DFT results

| Compound | System | Theory | Remark | Vertical trap level above E_V of In0.5Ga0.5As, charge state 0 → -1 [eV] | E_rel (q: 0 → -1, after the vertical transition) [eV] | Vertical trap level above E_V of In0.5Ga0.5As, charge state -1 → 0 [eV] | E_rel (q: -1 → 0, after the vertical transition) [eV] | Mass-weighted structural difference between the equilibrium geometries in charge states 0 and -1 [amu^½ Å] |
|---|---|---|---|---|---|---|---|---|
| As vacancy near the interface of In0.5Ga0.5As strained in-plane to the InP(001) lattice | z = 3.7 Å into In0.5Ga0.5As, with z = 0 at interface 1, site surrounded by 2 Ga and 2 In nearest neighbours | DFT-HSE06 | one site in one model; one charge is only metastable; not converged with the cell's size; this method missed its lab check; includes rebonding | 1.08 | 0.41 | 0.40 | 0.28 | 8.0 |